[r2SCAN+rVV10] CaZrSe3 (space group P63/mmc): number of electrons in occupied 4d states per Zr atom = 2.8, number of electrons in occupied 4p states per Se atom = 4.8, occupied Se 4p band centre relative to E_F = -2.71 eV
[r2SCAN meta-GGA] YScB4 (space group P6/mmm, no. 191): average interband dielectric loss factor ε″ over the 800–2500 nm band = 3.3
[r2SCAN meta-GGA] Ti6GaC3 (space group P21/m): mean net atomic charge of Ti from Bader analysis = 1.30 e, mean net atomic charge of Ga from Bader analysis = -1.42 e, mean net atomic charge of C from Bader analysis = -2.13 e
[r2SCAN meta-GGA] Li4BiGaO6 (space group C2, no. 5): V/N = 9.7 Å³ per atom
[HSE06 hybrid DFT] RaAsF (space group Cmcm, no. 63): calculated band gap including spin-orbit coupling = 0.00 eV
[r2SCAN meta-GGA] BaTiCuAs2 (space group I-4m2): highest As NQR frequency = 42.1 MHz
[r2SCAN meta-GGA] SrPF (space group Cmcm, no. 63): CIE L* = 65, color coordinate a* = -10, colour coordinate b* = 40, C* (CIELAB color) = 41
[r2SCAN meta-GGA] Ir3Cu (space group C2/m, no. 12): average Bader volume per Ir atom = 14.9 Å^3, average Bader volume per Cu atom = 9.9 Å^3
[r2SCAN meta-GGA] BaAl2O4 (space group Pnma, no. 62): electric field gradient V_zz at Ba = 30.1 ×10²¹ V/m², asymmetry parameter of the electric field gradient at Ba = 0.89, absolute value of the nuclear quadrupole coupling constant of barium = 172 MHz, highest Ba NQR frequency = 96.5 MHz
[r2SCAN meta-GGA] Sr5Au2Ga (space group I4/mcm, no. 140): elastic tensor component C11 = 45.1 GPa, elastic tensor component C12 = 24.8 GPa, elastic tensor component C13 = 21.3 GPa, elastic tensor component C33 = 40.2 GPa, elastic tensor component C44 = 12.6 GPa, elastic tensor component C66 = 17.3 GPa
[r2SCAN+rVV10] MgTe2 (space group Pnnm, no. 58): energy above the hull (EAH) = 45 meV/atom, cohesive energy per atom = 2.94 eV per atom, calculated density = 5.15 g/cm³, formation enthalpy with spin-orbit coupling = -0.663 eV per atom
[r2SCAN shifted to the HSE06 gap] Li2Pb3PuS6 (space group C2/m): refractive index at 589 nm nearly normal to the bc plane = 2.92, index of refraction along b at a wavelength of 589 nm = 3.03, n(589 nm) at 3° from c = 3.12
[HSE06 hybrid DFT] Ba2Ru7O18 (space group P-1, no. 2): calculated minimum vertical gap between the valence and conduction bands = 1.19 eV
[r2SCAN+rVV10] Na3Cd2USe6 (space group C2/m, no. 12): enthalpy of formation = -1.18 eV per atom
[r2SCAN meta-GGA] TlIr(PO4)2 (space group C2/m, no. 12): n-type DOS effective mass = 5.5 m_0, effective density of states for electrons at T = 300 K = 3.2e+20 cm^-3, energy separation to the next conduction band of the same spin = 0.21 eV, effective hole mass = 3.3 m_0, hole density-of-states effective mass = 6.2 m_0, valence-band effective DOS at 300 K = 3.9e+20 cm^-3
[r2SCAN meta-GGA] VMn3P4 (space group Pm, no. 6): ω_p = 1.78 eV, root-mean-square Fermi velocity = 1.97 ×10⁵ m/s, product of electrical resistivity ρ and carrier mean free path λ = 33.0 ×10⁻¹⁶ Ω m², lowest Drude plasma frequency = 1.66 eV, maximum Drude plasma frequency = 1.98 eV, ρλ along the most favorable axis = 28.8 ×10⁻¹⁶ Ω m²